Al4CoNi2Ti [#6] by DFT-PBEsol -> computed band gap 0.0 eV
CdMg3O6Zn2 [#8], biaxial ε∥ = +2%, (001) plane by PBEsol+D3(BJ) -> computed band gap 1.3 eV